NbTaC (space group Pmc2$_1$, No. 26) | AM05 | theoretical band gap: 0.00 eV
CaC$_2$-III, B-on-C substitution (5-fold site), site fraction 1/16 | DFT (LDA) | net spin moment of the cell: 1 μB | largest spin moment on one atom: 0.324 μB
PtSrO$_3$ (space group Cmcm, No. 63), neutral interstitial H atom, periodic cell with 30 atoms | LAK | net spin moment of the cell: 1 μB | largest spin moment on one atom: 0.333 μB
Nb$_{11}$Ta(001) (space group Immm, No. 71), d$_{slab}$ = 4.9 Å | DFT-HSE06 | work function: 3.50 eV
ScO2 (space group C2/m) | GAM | volume: 11.0 Å³/atom
LaMg$_5$Sr$_4$(101) (space group P4/mmm, No. 123), d$_{slab}$ = 12.0 Å | DFT-HSE06 | density of states within about 0.2 eV of the Fermi level: 0.859 states/eV per atom
Bi$_3$Mg$_4$Cs (space group P4/mmm, No. 123), In-on-Mg substitution, site fraction 1/16 | DFT-PBEsol (remark: doubtful: the k-mesh, or the interpolation on it, may be too coarse) | substitution energy: 0.84 eV
Ba$_2$PbSr$_3$B$_2$N$_6$ (space group I4mm, No. 107) | DFT-HSE06 | median energy of the optical transitions: 5.945 eV
CuScSrSSe$_2$(110) (space group Cmcm, No. 63), d$_{slab}$ = 7.5 Å | DFT-HSE06 | ionization potential: 5.39 eV
VNb$_2$TaN$_4$ (space group P3m1, No. 156) | DFT-PBEsol | volume: 10.1 Å³/atom
ZnMgSr$_4$As$_4$ (space group Cm, No. 8) | MACE-MPA-0+D3(BJ) (machine-learned potential) | shear modulus (Hill average): 24.73 GPa | Young's modulus (Hill average): 62.82 GPa | highest zone-centre vibration of the computed cell: 277.2 cm⁻¹ | Poisson's ratio (Hill average): 0.270 | longitudinal speed of sound in a polycrystal: 4.147 km/s | transverse speed of sound in a polycrystal: 2.327 km/s
SrCa2YSe4 (space group P2/m), neutral Ca vacancy (site 2 of 2), 32-atom cell, from the pure elements | DFT-PBEsol | formation energy: 2.33 eV